Relaxed structures from a DFT study of Re on Ga's site in GaAl7N8 (Cm)

They can include metastable forms and reference structures, such as a clean host or a free molecule. Learned potentials proposed many of the starting structures, and made any amorphous part.

A periodic cell (Al28Ga3N32Re, charge -2), relaxed in DD-RSH-CAM:
64
Lattice="-5.0094 -6.2314 -5.3961 5.0094 -6.2314 5.3961 -5.0098 -6.2314 5.3975" pbc="T T T"
Al -4.994 -7.75 -2.76
Al -7.523 -9.371 -1.788
N -4.383 -9.331 -1.846
Al -2.491 -9.335 -1.81
N -4.417 -6.23 -1.778
Al -2.515 -6.23 -1.8
Al -2.491 -3.124 -1.81
N -6.782 -12.461 0.003
N -6.946 -9.359 -0.011
Ga -5.008 -9.319 -0.003
N -1.919 -9.296 0.002
N -1.954 -6.23 0.001
N -1.919 -3.163 0.002
Al -7.476 -10.945 0.892
N 0.705 -10.883 0.926
Al -2.507 -10.821 0.947
Al -2.514 -7.767 0.92
N 0.606 -7.841 0.885
N -4.405 -7.743 0.945
Al -2.514 -4.693 0.92
N 0.606 -4.619 0.885
N 0.705 -1.577 0.926
N -4.401 -10.873 0.954
Al 0.016 -10.941 2.636
N -1.905 -14.052 2.742
N -6.891 -14.005 2.717
Al -5.006 -14.034 2.714
N -6.891 -10.917 2.717
Al -5.006 -10.889 2.714
N -1.905 -10.871 2.742
N -1.879 -7.796 2.696
Al 0.008 -7.81 2.67
N -1.879 -4.663 2.696
Al 0.008 -4.65 2.67
Al -5.003 -7.737 2.776
N -4.377 -12.461 3.549
N 0.626 -9.36 3.55
N 0.583 -6.23 3.507
Al 2.49 -6.23 3.482
N -4.414 -15.585 3.6
Al -2.481 -12.461 3.586
N -4.414 -9.337 3.6
Al -2.514 -9.319 3.609
N -4.287 -6.23 3.566
Al -2.448 -6.23 3.634
Al -5.004 -15.674 5.397
Ga -5.009 -12.461 5.39
N -1.914 -12.461 5.393
Al 0 -12.461 5.416
Ga 0.001 -9.372 5.393
N -1.937 -9.332 5.386
Al -5.004 -9.248 5.397
Al 0.183 -6.23 5.392
N 2.54 -6.23 5.378
Re 4.386 -6.23 5.392
Al -2.514 -14.043 6.266
Al -2.514 -10.879 6.266
N 0.604 -10.948 6.341
Al 2.502 -7.869 6.343
Al -2.467 -7.746 6.288
N 0.608 -7.818 6.35
N -1.915 -14.045 8.042
N -1.915 -10.878 8.042
Al 0.007 -10.954 8.172

A periodic cell (Al28Ga3N32Re, charge -3, net moment 1 μB), relaxed in DD-RSH-CAM:
64
Lattice="-5.0094 -6.2314 -5.3961 5.0094 -6.2314 5.3961 -5.0098 -6.2314 5.3975" pbc="T T T"
Al -5.017 -7.734 -2.778
Al -7.531 -9.374 -1.785
N -4.396 -9.325 -1.843
Al -2.507 -9.328 -1.815
N -4.419 -6.23 -1.769
Al -2.519 -6.228 -1.794
Al -2.498 -3.119 -1.806
Al -0.013 -9.476 -0.01
N -6.949 -9.358 -0.008
Ga -5.013 -9.318 -0.005
N -1.937 -9.296 0.002
N -1.964 -6.227 0.009
Ga -0.009 -6.237 -0.006
N -1.928 -3.155 0.005
Al -0.003 -3.003 0
Al -7.456 -10.949 0.895
Al -2.51 -10.852 0.927
N 0.732 -10.873 0.941
N 0.596 -7.853 0.871
Al -2.527 -7.77 0.924
N -4.416 -7.745 0.943
Al -2.527 -4.682 0.929
N 0.593 -4.624 0.868
N -4.417 -10.857 0.966
N 0.75 -1.631 0.959
Al 0.004 -10.959 2.626
N -6.881 -13.998 2.728
Al -4.998 -14.04 2.715
N -6.889 -10.917 2.728
Al -5.006 -10.886 2.719
N -1.915 -10.874 2.737
N -1.867 -7.806 2.688
Al 0.019 -7.814 2.662
N -1.868 -4.653 2.694
Al 0.018 -4.646 2.662
N -1.924 -14.053 2.762
Al -5.01 -7.73 2.785
N 0.622 -9.368 3.546
N -4.233 -6.235 3.499
N 0.578 -6.231 3.481
Al 2.526 -6.202 3.533
N -4.417 -15.59 3.603
N -4.382 -12.461 3.553
Al -2.488 -12.462 3.587
N -4.414 -9.336 3.601
Al -2.514 -9.32 3.601
Al -2.415 -6.231 3.626
N -1.921 -12.46 5.395
Al -0.005 -12.459 5.423
Ga 0.008 -9.374 5.395
N -1.93 -9.337 5.372
N -1.749 -6.233 5.399
Al 0.258 -6.234 5.387
N 2.458 -6.219 5.38
Re 4.442 -6.223 5.381
Al -2.525 -14.044 6.271
Al -2.529 -10.872 6.259
N 0.592 -10.948 6.347
Al -2.441 -7.753 6.291
Al 2.536 -7.807 6.336
N 0.604 -7.836 6.36
N -1.923 -14.04 8.046
N -1.94 -10.855 8.023
Al -0.022 -10.969 8.205

A periodic cell (Al28Ga3N32Re, charge -4, net moment 2 μB), relaxed in DD-RSH-CAM with forces of up to 0.22 eV/Å left:
64
Lattice="-5.0094 -6.2314 -5.3961 5.0094 -6.2314 5.3961 -5.0098 -6.2314 5.3975" pbc="T T T"
Al -4.987 -7.784 -2.718
Al -7.511 -9.385 -1.824
N -4.395 -9.334 -1.805
Al -2.517 -9.342 -1.816
N -4.427 -6.241 -1.756
Al -2.526 -6.24 -1.786
Al -2.515 -3.139 -1.816
N -6.754 -12.473 0.027
N -6.952 -9.377 -0.047
Ga -5.021 -9.312 0.031
N -1.966 -9.313 0.006
N -1.987 -6.24 0.013
Ga -0.03 -6.245 -0.018
N -1.959 -3.164 0.007
N -2.432 -12.48 0.084
N 0.569 -7.861 0.832
N 0.57 -4.628 0.833
Al -7.47 -10.944 0.899
Al -2.523 -10.869 0.916
Al -2.548 -7.781 0.948
Al -2.549 -4.699 0.948
N -4.422 -10.877 0.959
N 0.736 -10.811 1.018
N -4.439 -7.749 0.981
N 0.723 -1.673 1.012
Al 0.08 -7.833 2.649
N -6.893 -14.004 2.731
Al -5.009 -14.047 2.716
N -1.889 -14.043 2.703
N -6.889 -10.939 2.734
Al -5.006 -10.897 2.715
N -1.888 -10.901 2.703
Al 0.024 -10.929 2.679
N -1.799 -7.834 2.675
Al 0.08 -4.651 2.651
N -1.798 -4.646 2.674
Al -5.096 -7.69 2.947
N -4.032 -6.238 3.423
N -4.382 -12.472 3.537
N 0.608 -6.242 3.512
N -4.385 -15.566 3.579
Al -2.486 -12.472 3.563
N -4.388 -9.375 3.583
N 0.615 -9.379 3.593
Al -2.502 -9.327 3.571
Al -2.275 -6.24 3.606
Al 2.63 -6.242 3.557
Re 4.629 -6.228 5.09
Al -5.049 -15.764 5.349
N -1.947 -9.337 5.349
N -1.938 -12.473 5.369
Ga -0.016 -9.402 5.427
Al -5.041 -9.204 5.357
Al 0.247 -6.242 5.392
Al -0.019 -12.472 5.46
Al -2.564 -14.074 6.229
Al -2.562 -10.874 6.228
Al -2.469 -7.769 6.293
Al 2.476 -7.85 6.318
N 0.57 -10.962 6.374
N 0.582 -7.838 6.356
N -2.022 -14.115 7.978
N -2.024 -10.829 7.976
Al -0.09 -11.018 8.348

A periodic cell (Al28Ga3N32Re), relaxed in DD-RSH-CAM:
64
Lattice="-5.0094 -6.2314 -5.3961 5.0094 -6.2314 5.3961 -5.0098 -6.2314 5.3975" pbc="T T T"
Al -5.024 -7.79 -2.659
N -4.379 -9.355 -1.832
Al -2.487 -9.347 -1.805
N -4.415 -6.23 -1.786
Al -2.511 -6.23 -1.806
Al -2.487 -3.113 -1.805
N -6.961 -9.351 -0.011
Ga -5.006 -9.368 -0.014
N -1.901 -9.351 -0.006
Al -0.002 -9.36 0.005
Al -4.999 -6.23 0.006
N -1.961 -6.23 -0.003
Ga -0.008 -6.23 -0.008
N -1.901 -3.108 -0.006
Al -0.002 -3.1 0.005
Al -7.516 -10.874 0.932
N -4.388 -10.95 0.917
Al -2.466 -10.922 0.887
N -4.395 -7.781 0.888
Al -2.502 -7.8 0.887
N 0.614 -7.818 0.901
Al -2.502 -4.659 0.887
N 0.614 -4.642 0.901
N 0.628 -10.819 1.018
N 0.628 -1.641 1.018
Al -5.035 -7.832 2.64
N -6.888 -14.014 2.709
Al -4.99 -14.009 2.701
N -1.91 -14.023 2.705
N -6.888 -10.908 2.709
Al -4.99 -10.913 2.701
N -1.91 -10.9 2.705
Al -0.014 -10.901 2.737
N -1.877 -7.805 2.676
Al 0.023 -7.801 2.681
N -1.877 -4.655 2.676
Al 0.023 -4.659 2.681
N -4.344 -6.23 3.327
Al -2.432 -6.23 3.511
N -4.415 -15.582 3.59
Al -2.512 -15.582 3.585
N -4.381 -12.461 3.562
Al -2.49 -12.461 3.593
N -4.415 -9.34 3.59
Al -2.512 -9.34 3.585
N 0.63 -9.336 3.564
N 0.584 -6.23 3.587
Al 2.51 -6.23 3.588
Re -4.743 -6.23 5.213
N -1.899 -12.461 5.393
N -1.952 -9.34 5.385
Ga 0.004 -9.323 5.382
N -2.004 -6.23 5.378
Al -0.006 -6.23 5.39
N 3.122 -6.23 5.365
Al -2.509 -14.017 6.279
Al -2.509 -10.906 6.279
N 0.614 -10.91 6.284
Al -2.507 -7.817 6.328
Al 2.544 -7.769 6.283
N 0.621 -7.741 6.314
Al -0.026 -10.859 8.036
N -1.913 -14.021 8.072
N -1.914 -10.901 8.072

A periodic cell (Al28Ga3N32Re, charge -3, net moment 3 μB), relaxed in DD-RSH-CAM:
64
Lattice="-5.0094 -6.2314 -5.3961 5.0094 -6.2314 5.3961 -5.0098 -6.2314 5.3975" pbc="T T T"
Al -5.001 -7.752 -2.739
N -4.396 -9.339 -1.837
Al -2.505 -9.335 -1.806
N -4.414 -6.231 -1.755
Al -2.511 -6.228 -1.789
Al -2.5 -3.12 -1.803
Re -0.452 -12.419 -0.014
Al -0.032 -9.523 -0.005
N -6.938 -9.353 -0.016
Ga -4.998 -9.334 0.006
N -1.95 -9.283 -0.004
N -1.968 -6.224 0.015
Ga -0.011 -6.238 0
N -1.932 -3.155 0.002
Al -0.012 -2.978 0.003
Al -7.431 -10.938 0.912
Al -2.436 -10.902 0.874
N 0.585 -7.859 0.87
Al -2.534 -7.773 0.92
N -4.423 -7.748 0.941
Al -2.532 -4.676 0.922
N 0.589 -4.616 0.872
N -4.394 -10.871 0.968
N 0.778 -10.831 1.018
N 0.755 -1.631 0.999
N -6.877 -14.003 2.735
Al -4.991 -14.035 2.724
N -1.907 -14.037 2.73
N -6.868 -10.915 2.741
Al -4.984 -10.889 2.721
N -1.909 -10.882 2.734
Al 0.009 -10.938 2.665
N -1.892 -7.806 2.693
Al -0.008 -7.822 2.652
N -1.893 -4.652 2.693
Al -0.009 -4.642 2.654
Al -5.019 -7.752 2.766
N -4.281 -6.235 3.471
N 0.53 -6.231 3.464
Al 2.436 -6.231 3.491
N -4.409 -15.586 3.604
Al -2.518 -15.589 3.601
N -4.375 -12.462 3.562
Al -2.483 -12.46 3.585
N 0.617 -9.351 3.567
N -4.411 -9.333 3.606
Al -2.518 -9.331 3.599
Al -2.443 -6.23 3.623
N 2.464 -6.241 5.298
N -1.926 -12.463 5.398
Al -0.012 -12.46 5.43
Ga 0.004 -9.358 5.406
N -1.937 -9.338 5.381
N -1.763 -6.231 5.397
Al 0.252 -6.231 5.385
Al -2.537 -14.053 6.265
Al -2.533 -10.876 6.265
N 0.587 -10.941 6.341
Al -2.438 -7.752 6.303
Al 2.553 -7.789 6.283
N 0.607 -7.822 6.368
N -1.931 -14.038 8.046
N -1.936 -10.884 8.045
Al -0.014 -10.942 8.179

A periodic cell (Al28Ga3N32Re, charge -1, net moment 1 μB), relaxed in DD-RSH-CAM:
64
Lattice="-5.0094 -6.2314 -5.3961 5.0094 -6.2314 5.3961 -5.0098 -6.2314 5.3975" pbc="T T T"
Al -5.025 -7.799 -2.669
N -4.382 -9.362 -1.824
Al -2.493 -9.342 -1.809
N -4.417 -6.23 -1.793
Al -2.515 -6.23 -1.815
Al -2.492 -3.117 -1.809
Ga -5.008 -9.373 -0.011
N -6.96 -9.348 -0.012
N -1.91 -9.345 -0.01
Al -0.011 -9.337 0.001
Al -4.999 -6.23 0.004
N -1.97 -6.23 -0.007
Ga -0.015 -6.23 -0.012
N -1.91 -3.115 -0.01
Al -0.011 -3.122 0.001
N -4.383 -10.952 0.916
Al -7.547 -10.88 0.921
Al -2.45 -10.936 0.881
N -4.401 -7.785 0.882
Al -2.511 -7.799 0.892
N 0.611 -7.8 0.9
Al -2.511 -4.66 0.892
N 0.611 -4.66 0.901
N 0.632 -10.719 1.039
N 0.631 -1.741 1.039
Al -5.035 -7.808 2.649
N -6.89 -14.01 2.702
Al -4.992 -14.01 2.693
N -1.913 -14.025 2.709
N -6.89 -10.912 2.702
Al -4.992 -10.913 2.693
N -1.913 -10.897 2.709
Al -0.016 -10.892 2.727
N -1.874 -7.806 2.676
Al 0.021 -7.794 2.685
N -1.874 -4.654 2.676
Al 0.021 -4.666 2.685
N -4.337 -6.23 3.274
Al -2.489 -6.23 3.516
N -4.421 -15.579 3.585
Al -2.516 -15.589 3.587
N -4.382 -12.461 3.558
Al -2.489 -12.461 3.591
N -4.421 -9.343 3.585
Al -2.516 -9.334 3.587
N 0.627 -9.329 3.572
N 0.6 -6.23 3.589
Al 2.537 -6.23 3.608
Re -4.596 -6.23 5.285
N -1.898 -12.461 5.393
N -1.95 -9.343 5.384
Ga 0.001 -9.318 5.385
N -1.983 -6.23 5.375
Al -0.015 -6.23 5.386
N 3.14 -6.23 5.37
Al -2.511 -14.019 6.281
Al -2.511 -10.904 6.281
N 0.608 -10.906 6.278
Al -2.538 -7.811 6.318
Al 2.56 -7.754 6.278
N 0.626 -7.739 6.312
Al -0.026 -10.883 8.045
N -1.918 -14.026 8.073
N -1.918 -10.896 8.073

A periodic cell (Al28Ga3N32Re, charge -1, net moment 3 μB), relaxed in DD-RSH-CAM:
64
Lattice="-5.0094 -6.2314 -5.3961 5.0094 -6.2314 5.3961 -5.0098 -6.2314 5.3975" pbc="T T T"
Al -5.01 -7.797 -2.666
N -4.377 -9.362 -1.822
Al -7.516 -9.35 -1.815
Al -2.486 -9.349 -1.806
N -4.414 -6.23 -1.78
Al -2.513 -6.23 -1.806
Al -2.486 -3.11 -1.805
Ga -5.007 -9.366 -0.008
N -6.957 -9.348 -0.016
N -1.906 -9.344 -0.006
Al -4.997 -6.23 0.017
N -1.965 -6.23 -0.002
N -1.906 -3.115 -0.006
Al -7.523 -10.877 0.924
N -4.395 -10.947 0.92
Al -2.475 -10.914 0.886
N -4.401 -7.786 0.892
Al -2.509 -7.8 0.893
N 0.611 -7.813 0.888
Al -2.509 -4.66 0.893
N 0.611 -4.647 0.888
N 0.655 -10.757 1.044
N 0.655 -1.703 1.043
N -6.886 -14.012 2.711
Al -4.991 -14.009 2.699
N -1.901 -14.022 2.702
N -6.886 -10.91 2.711
Al -4.991 -10.913 2.699
N -1.901 -10.9 2.702
Al -0.001 -10.894 2.731
Al -5.017 -7.811 2.683
N -1.867 -7.808 2.675
Al 0.026 -7.804 2.671
N -1.867 -4.652 2.675
Al 0.026 -4.656 2.671
N -4.3 -6.23 3.276
Al -2.443 -6.23 3.52
N -4.402 -15.563 3.579
N -4.376 -12.461 3.556
Al -2.483 -12.461 3.588
N -4.402 -9.359 3.579
Al -2.507 -9.341 3.582
N 0.633 -9.329 3.575
N 0.58 -6.23 3.575
Al 2.506 -6.23 3.587
Re -4.852 -6.228 5.218
Al -5.006 -15.618 5.391
Ga -5.018 -12.461 5.386
N -1.899 -12.461 5.391
Al -5.006 -9.305 5.391
N -1.948 -9.342 5.38
Ga 0.003 -9.325 5.388
N -1.975 -6.23 5.382
Al 0.001 -6.23 5.385
N 3.029 -6.229 5.376
Al -2.511 -14.02 6.278
Al -2.511 -10.902 6.278
N 0.608 -10.905 6.288
Al -2.514 -7.814 6.32
Al 2.535 -7.776 6.282
N 0.614 -7.744 6.316
N -1.914 -14.022 8.068
N -1.914 -10.9 8.068
Al -0.007 -10.88 8.079

A periodic cell (Al28Ga3N32Re, charge -1, net moment 5 μB), relaxed in DD-RSH-CAM with forces of up to 0.18 eV/Å left:
64
Lattice="-5.0094 -6.2314 -5.3961 5.0094 -6.2314 5.3961 -5.0098 -6.2314 5.3975" pbc="T T T"
Al -4.989 -7.789 -2.71
N -4.371 -9.352 -1.835
Al -7.51 -9.349 -1.816
Al -2.478 -9.347 -1.812
N -4.405 -6.23 -1.796
Al -2.504 -6.23 -1.808
Al -2.478 -3.113 -1.812
N -6.944 -9.339 -0.025
Ga -5.005 -9.338 -0.015
N -1.905 -9.348 -0.003
Al -4.994 -6.23 0.005
N -1.955 -6.23 -0.005
N -1.905 -3.112 -0.003
Al -7.475 -10.898 0.9
N -4.423 -10.911 0.932
Al -2.533 -10.89 0.907
N -4.39 -7.765 0.904
Al -2.499 -7.791 0.9
N 0.621 -7.81 0.887
Al -2.499 -4.668 0.9
N 0.621 -4.649 0.887
N 0.699 -10.764 0.981
N 0.699 -1.695 0.981
N -6.886 -14.011 2.71
Al -4.998 -14.021 2.707
N -1.891 -14.027 2.692
N -6.886 -10.911 2.71
Al -4.998 -10.901 2.707
N -1.89 -10.895 2.692
Al 0.02 -10.902 2.686
Al -4.997 -7.777 2.697
N -1.867 -7.81 2.681
Al 0.018 -7.806 2.668
Al 0.018 -4.654 2.668
N -1.867 -4.649 2.681
N -4.266 -6.23 3.391
N -4.369 -12.461 3.547
N 0.566 -6.23 3.545
N -4.401 -15.577 3.585
Al -2.471 -12.461 3.576
N -4.402 -9.345 3.586
Al -2.501 -9.342 3.581
N 0.639 -9.339 3.561
Al -2.43 -6.23 3.567
Al 2.465 -6.23 3.561
Re 4.894 -6.23 5.336
Al -4.997 -15.594 5.391
Ga -5.009 -12.461 5.381
N -1.895 -12.461 5.382
N -1.935 -9.352 5.371
Ga 0.004 -9.353 5.382
Al -4.997 -9.328 5.391
N -1.869 -6.23 5.389
Al 0.056 -6.23 5.387
N 2.802 -6.23 5.387
Al -2.499 -14.022 6.277
Al -2.499 -10.9 6.277
N 0.619 -10.926 6.3
Al -2.466 -7.793 6.296
N 0.587 -7.78 6.329
Al 2.476 -7.801 6.303
N -1.902 -14.015 8.073
N -1.902 -10.907 8.073
Al 0.013 -10.914 8.093

A periodic cell (Al28Ga3N32Re, charge +1, net moment 3 μB), relaxed in DD-RSH-CAM with forces of up to 0.22 eV/Å left:
64
Lattice="-5.0094 -6.2314 -5.3961 5.0094 -6.2314 5.3961 -5.0098 -6.2314 5.3975" pbc="T T T"
Al -5.018 -7.786 -2.647
N -4.381 -9.352 -1.834
Al -2.487 -9.346 -1.8
N -4.407 -6.23 -1.787
Al -2.503 -6.23 -1.796
Al -2.487 -3.114 -1.8
Ga -5.007 -9.356 -0.008
N -1.899 -9.355 0.002
N -6.965 -9.348 -0.002
Al -0.003 -9.322 -0.002
Al -5.002 -6.23 0.008
N -1.955 -6.23 0.003
Ga -0.004 -6.23 0.001
N -1.899 -3.104 0.002
Al -0.003 -3.137 -0.002
Al -7.473 -10.88 0.935
N -4.394 -10.949 0.92
Al -2.5 -10.889 0.916
N -4.39 -7.77 0.901
Al -2.498 -7.794 0.897
N 0.619 -7.82 0.92
Al -2.498 -4.665 0.897
N 0.619 -4.64 0.92
N 0.628 -10.857 0.981
N 0.628 -1.602 0.98
Al -5.027 -7.824 2.65
N -6.893 -14.016 2.713
Al -4.994 -14.012 2.71
N -1.902 -14.022 2.704
N -6.893 -10.907 2.714
Al -4.993 -10.911 2.71
N -1.902 -10.9 2.705
Al -0.009 -10.905 2.75
N -1.893 -7.797 2.692
Al 0.008 -7.795 2.695
N -1.893 -4.662 2.692
Al 0.008 -4.665 2.695
N -4.393 -6.23 3.449
Al -2.452 -6.23 3.54
N -4.414 -15.587 3.6
Al -2.509 -15.581 3.592
N -4.379 -12.461 3.565
Al -2.487 -12.461 3.602
N -4.414 -9.336 3.6
Al -2.509 -9.341 3.592
N 0.628 -9.339 3.562
N 0.585 -6.23 3.6
Al 2.485 -6.229 3.551
N -1.899 -12.461 5.399
N -1.956 -9.342 5.394
Ga 0.002 -9.336 5.388
Re -4.92 -6.229 5.353
N -1.985 -6.229 5.389
Al -0.018 -6.23 5.395
N 3.108 -6.229 5.364
Al -2.501 -14.014 6.291
Al -2.501 -10.909 6.29
N 0.619 -10.922 6.297
Al -2.463 -7.811 6.331
Al 2.509 -7.801 6.312
N 0.614 -7.742 6.316
Al -0.018 -10.867 8.046
N -1.906 -14.02 8.088
N -1.906 -10.902 8.088

A periodic cell (Al28Ga3N32Re, charge +1, net moment 1 μB), relaxed in DD-RSH-CAM with forces of up to 0.22 eV/Å left:
64
Lattice="-5.0094 -6.2314 -5.3961 5.0094 -6.2314 5.3961 -5.0098 -6.2314 5.3975" pbc="T T T"
Al -5.038 -7.798 -2.651
N -4.383 -9.347 -1.838
Al -2.49 -9.346 -1.8
N -4.423 -6.23 -1.798
Al -2.512 -6.23 -1.801
Al -2.489 -3.114 -1.799
Al -5.02 -12.461 0.003
Ga -5.001 -9.356 -0.009
N -6.957 -9.343 -0.005
N -1.907 -9.345 0.001
Al -0.017 -9.313 -0.001
Al -5.006 -6.23 0.006
N -1.96 -6.23 -0.001
Ga -0.009 -6.23 -0.003
N -1.907 -3.114 0.001
Al -0.017 -3.146 -0.001
Al -7.482 -10.867 0.933
N -4.395 -10.945 0.922
Al -2.486 -10.904 0.9
N -4.394 -7.764 0.907
Al -2.501 -7.79 0.899
N 0.616 -7.814 0.916
Al -2.501 -4.669 0.899
N 0.616 -4.645 0.916
N 0.62 -10.834 0.965
N 0.62 -1.625 0.965
Al -5.038 -7.838 2.649
N -6.898 -14.016 2.712
Al -4.997 -14.01 2.707
N -1.914 -14.024 2.706
N -6.898 -10.906 2.712
Al -4.997 -10.913 2.707
N -1.914 -10.899 2.706
Al -0.029 -10.893 2.746
N -1.889 -7.798 2.694
Al 0.016 -7.795 2.694
N -1.889 -4.661 2.694
Al 0.016 -4.664 2.694
N -4.38 -6.23 3.47
Al -2.429 -6.23 3.543
N -4.42 -15.584 3.601
Al -2.515 -15.58 3.593
N -4.385 -12.461 3.565
Al -2.494 -12.461 3.602
N -4.42 -9.339 3.601
Al -2.515 -9.342 3.593
N 0.627 -9.344 3.558
N 0.587 -6.23 3.602
Al 2.502 -6.23 3.594
Re -4.788 -6.229 5.333
N -1.901 -12.461 5.4
N -1.947 -9.347 5.391
Ga 0.008 -9.335 5.388
N -1.993 -6.23 5.395
N 3.139 -6.23 5.393
Al -2.504 -14.013 6.292
Al -2.504 -10.909 6.292
N 0.616 -10.927 6.304
Al -2.473 -7.824 6.329
Al 2.524 -7.787 6.296
N 0.615 -7.746 6.318
Al -0.028 -10.853 8.045
N -1.909 -14.017 8.091
N -1.909 -10.906 8.091
